Simulation summary

Within DFT (r2SCAN), orthorhombic GaMn (Pnma) is found to have a formation energy from the elements of -0.18 eV per atom. Within the study of a defect (r²SCAN, against HSE06's band edges), a vacancy on the O sublattice (V_O) in monoclinic O7P2Zn2 (C2/c) is found to have an E_form (mid-gap Fermi level, growth conditions favoring the defect) of 1.26 eV. Within DFT (r2SCAN), the (20-21) surface of HfTaN2 (P63/mmc) is found to have a surface energy of 1.92 J m⁻². Within DFT (r2SCAN), trigonal KN16O8Ti20 (P-3m1) is found to have a crystallographic density D_x of 4.45 g/cm3, an energy relative to the most stable decomposition products of 29 meV per atom, a cohesive energy of the solid of 6.58 eV per atom and a density of states at the Fermi energy of 0.44 per eV per atom. cubic Ba4Ir6O19 (I23) was studied in hybrid DFT (HSE06), where its calculated E_gap equals 0.95 eV. Interstitial H in La2HgO2Te2 (P42/nmc) was studied in r²SCAN, against HSE06's band edges, where its donor transition level below the conduction band minimum equals 0.38 eV, its acceptor CTL w.r.t. VBM equals 1.15 eV, its energy separation between the deepest defect level and the nearest band edge equals 0.38 eV and its formation energy of H_i⁺ at the VBM equals 0.70 eV. In experiments on MgO (Fm-3m), the surface energy is 1.2 J/m² (experimental). The (20-21) facet of hexagonal MgO (P6_3/mmc) was studied in DFT (r2SCAN) (remark: may be polar), where its surface energy equals 1.92 J m⁻². Within r²SCAN+U, monoclinic Cu2O9V4 (C2/c) is found to have a largest atom-resolved magnetic moment of 1.48 μ_B, a volume magnetization μ_0M of 0.31 T and an energy gain of the FM state over the most stable alternative spin configuration of 6 meV per magnetic atom. Within r²SCAN+rVV10, the (100) surface of Sr4LaBiTe4 (I4/m) is found to have a surface energy of 0.58 J m⁻². A neutral vacancy on the Cd sublattice (V_Cd) in rhombohedral CdSe2Sn (R-3m) was studied in DFT (r2SCAN), where its total magnetic moment difference (cell with one vacancy minus perfect cell) equals 0.00 μ_B. tetragonal Be3Ga7Ir8Pt2 (P4mm) was studied in DFT (r2SCAN), where its formation energy from the elements equals -0.52 eV per atom. Ac2S3 (Pnma) was studied in DFT (r2SCAN), where its formation energy from the elements equals -2.53 eV per atom.